{"compound": "orthorhombic PbS", "space_group": "Cmcm", "system": "lead monovacancy (VPb), in the growth that favours it most", "method": "r²SCAN+rVV10 with HSE06 band edges", "remark": "further charges may be stable", "formation energy (E_F = E_g/2) [eV]": 0.41}
{"compound": "LiRhGa2", "space_group": "Fm-3m", "system": "(111) surface, ending in Li over Ga and, on the other side, ending in Ga over Rh", "method": "r²SCAN", "surface energy averaged over both terminations [J/m²]": 1.00, "mean direction-averaged surface stress (tensile positive) [N/m]": 1.8}
{"compound": "hexagonal Ti5Ga3", "space_group": "P63/mcm", "system": "(10-11)-oriented surface, outermost layer Ti, subsurface Ga", "method": "r²SCAN", "mean in-plane tensile surface stress [N/m]": 0.5}
{"compound": "wadeite (K2ZrSi3O9)", "system": "silicon antisite on the zirconium site (SiZr)", "method": "r²SCAN with HSE06 band edges", "zero-phonon line (ZPL) for electron capture at q = +1 [eV]": 5.27, "lattice reorganization energy λ (e⁻ capture, initial q = +1) [eV]": 1.75, "mean energy of the phonons coupled to electron capture by a center of charge +1 [meV]": 86, "HR factor S, lower limit (e⁻ capture, charge state +1)": 20.5, "classical energy barrier to non-radiative electron capture by the defect in charge state +1 [eV]": 1.76, "PL peak position for radiative electron capture by the +1 charge state [eV]": 3.51}
{"compound": "hexagonal Zr2Co12P7", "space_group": "P-6", "system": "(10-10)-oriented surface, outermost layer Co, subsurface P and Zr", "method": "r²SCAN", "work function φ [eV]": 4.19}
{"compound": "AgGaGeSe4", "space_group": "I-4", "system": "(110) surface, ending in Se over Ge, from the bulk band edges", "method": "HSE06", "ionisation energy [eV]": 6.43}
{"compound": "monoclinic Bi3InMo2O12", "space_group": "C2/c", "system": "bismuth monovacancy (VBi), site 4e at 0 0.16 0.25, in the growth that favours it most", "method": "r²SCAN with HSE06 band edges", "formation energy (E_F = E_g/2) [eV]": 2.70}
{"compound": "CoNi8", "space_group": "I4/mmm", "system": "(100) surface, ending in half a plane of CoNi2 over 3 Ni", "method": "r²SCAN", "outward relaxation of surface Co atoms relative to the slab center [Å]": -0.14, "outward relaxation of surface Ni atoms relative to the slab center [Å]": -0.15}
{"compound": "trigonal NbBS", "space_group": "P-3m1", "method": "r²SCAN+rVV10", "exfoliation energy (E_exf) [meV/Å²]": 24.5, "layer exfoliation energy (ΔE_exf) [meV atom⁻¹]": 36, "exfoliation energy from a more stable stacking [meV/Å²]": 25.1, "monolayer density of states at the Fermi level [per eV per atom]": 0.20, "Φ_monolayer [eV]": 5.81}
{"compound": "BiB2O4F", "space_group": "P32", "system": "interstitial H", "method": "r²SCAN with HSE06 band edges", "remark": "further charges may be stable", "(+/−) transition level above the valence band [eV]": 4.09, "(+/−) transition level below the conduction band [eV]": 1.86}
{"compound": "tetragonal NdFe4Al8", "space_group": "I4/mmm", "system": "(110)-oriented surface, outermost layer half a layer of Al, subsurface 2 Al and 2 Fe and, on the other side, outermost layer half a layer of Al, subsurface NdFe2", "method": "r²SCAN", "surface energy averaged over both terminations [J/m²]": 1.93, "mean direction-averaged surface stress (tensile positive) [N/m]": 1.4}
{"compound": "orthorhombic Sr3SnAs4", "space_group": "Pnma", "system": "self-trapped electron", "method": "r²SCAN+rVV10", "remark": "no self-trapped carrier was found", "self-trapping energy E_ST [eV]": 0.00}